{"formula": "TaN", "sg": "P-6m2", "case": "randomly distributed Ta vacancies, 24% of Ta sites, equivalent to 11.8 per 100 total lattice sites", "xc": "DFT (PBEsol)", "remark": "a cell changed shape, which a film might not allow", "shortest Ta–Ta distance [Å]": 2.70, "d_min(Ta–N) [Å]": 1.85, "shortest N–N distance [Å]": 2.41}
{"formula": "TaAl3", "sg": "I4/mmm", "case": "randomly distributed Al_Ta substitutional defects, D0₂₂ structure, 6.2 defects per 100 lattice sites, i.e. 25% of the Ta sublattice", "xc": "DFT (PBEsol)", "shortest Ta–Ta distance [Å]": 3.74, "d_min(Ta–Al) [Å]": 2.67, "shortest Al–Al distance [Å]": 2.68}
{"formula": "TaSi2", "sg": "P6_222", "case": "randomly distributed Si_Ta substitutional defects, 10% of Ta sites, equivalent to 3.2 per 100 total lattice sites", "xc": "DFT (PBEsol)", "remark": "many defects may have changed form on relaxing", "shortest Ta–Ta distance [Å]": 3.17, "d_min(Ta–Si) [Å]": 2.55, "shortest Si–Si distance [Å]": 2.39}